DFT results

Within r2SCAN, the (110) surface plane of orthorhombic Y3Ga5 (Pnma) (outermost layer half a plane of Ga, subsurface Y, Y, YGa, Ga, Ga, 2 Ga, Ga, Ga, YGa, Y, Y, 2 Ga and Y) is found to have a surface formation energy of 1.27 J/m^2.

The (100) surface plane of tetragonal SmMg2H7 (P41212) (outermost layer H (out of MgH2), subsurface MgH (out of MgH2), 2 H, H, H, Sm2Mg2H2, H, H, 2 H, MgH2, MgH2 and 2 H) was studied in r2SCAN, where its surface formation energy equals 0.60 J/m^2.